Pd4 Sc3 Ti1 (space group I4/mmm) by PET-MAD-S 1.6 (machine-learned potential) => wavenumber of the lowest-lying optical phonon at the Brillouin zone centre (negative if imaginary) 47.45 1/cm
Al1 C2 Cr2 Zr1 (space group P6_3/mmc) by AM05 => DOS within ~0.4 eV of EF 0.659 states/eV per atom, spin polarization P close to the Fermi level 32.56 %, maximum spin magnetic moment on a single atom 1.510 μ_B
Ga1 H6 In1 Mn1 (space group P312) by PBEsol => average nearest-neighbor distance 1.738 Å, lattice constant a 4.321 Å
VBAsO (space group P4/nmm) by LDA (remark: doubtful: it includes the strain energy of another functional's geometry) => ΔEf -0.4 eV/atom